First-principles data

1. RbCdInI₄Br₂ (C2, #5): DFT (r2SCAN) electron effective mass m* 0.65 m0
2. Ga3Al2P5 (C2), Si substituting for P (site 3 of 3), 1 in 15: optB86b-vdW (remark: doubtful: it includes the strain energy of another functional's geometry) ΔE_sub 2.10 eV
3. InSb₃S₆ (Cmc2₁, #36), 2D slab, N = 2 layers: r²SCAN+D3(BJ) (remark: doubtful: two programs disagree under rVV10) hole effective mass mh* harmonically averaged over directions 0.962 m0
4. BiAsS₃ (Pnma, #62): vdW-DF3-opt2 calculated electronic band gap 0.82 eV
5. BaGdO₂ (R3̄m, #166): SevenNet-l3i5 (machine-learned potential) min. optical phonon freq. at Γ (imag. as negative) 59.16 cm⁻¹
6. Zr6SiSb2 (P-62m), (10-10) surface, 6.5 Å film: vdW-DF2 (remark: doubtful: it includes the strain energy of another functional's geometry) E_surf 1.20 J/m2
7. MoNiB₂ (Pnma, #62), neutral vacant nickel site, 32-atom supercell, referenced to the pure elements: PET-OMat-S (machine-learned potential) E_f 1.54 eV
8. ordered BaAl₁.₅Ga₀.₅Se₄ (Pm, #6): DFT-PBEsol E_form -1.23 eV per atom